Calculated properties

| crystal | system | theory | remark | result |
|---|---|---|---|---|
| As substituting for Si at the coincidence interface of tetragonal MoSi2(110) with Ti-terminated TiN(111) | substituting on the most compressed Si site, one solute atom per 0.71 nm², matched at 4:9 surface cells, rotated by 0.1°, TiN strained by 0.9% and 0.6% | r2SCAN meta-GGA | not checked against measurements; an idealized interface, with no sites tried inside the TiN | impurity segregation energy with respect to a substitutional lattice site in bulk MoSi2 (negative if bound) -0.31 eV |
| Al substituting for Mo at the coincidence interface of tetragonal MoSi2(110) with bcc Ta(110) | one solute atom per 1.06 nm², matched at 3:7 surface cells, rotated by 24.7°, Ta strained by 1.4% and -3.1% | r2SCAN meta-GGA | not checked against measurements; an idealized interface, with no sites tried inside the Ta | min E_seg vs. substitutional solute in bulk MoSi2 (E_seg < 0: segregation favored) -1.94 eV |
| Sb substituted for Si at the metastable variant of the coincidence-lattice interface joining tetragonal MoSi2(110) to O-terminated α-quartz SiO2(0001) | one impurity atom per 1.59 nm², near-coincidence match of 9:7 surface cells, in-plane rotation 19°, misfit accommodated by straining SiO2 4.4% and 4% | RPBE | not checked against measurements; an idealized interface, with no sites tried inside the SiO2; the partner has distorted; the clean interface may be only metastable; the solute relaxes over 1 Å off that site | min E_seg vs. substitutional solute in bulk MoSi2 (E_seg < 0: segregation favored) -1.66 eV |
| substitutional Si on Mo sites at the MoSi2(110)/TaN(0001) interface (tetragonal MoSi2, Ta-terminated WC-type TaN) | 0.71 nm² per antisite atom, 4:9 surface unit cells, rotation angle 0.1°, misfit strains of 2.8% and 2.5% taken up by TaN | r2SCAN meta-GGA | not checked against measurements; an idealized interface, with no sites tried inside the TaN | min E_seg vs. substitutional solute in bulk MoSi2 (E_seg < 0: segregation favored) -3.74 eV |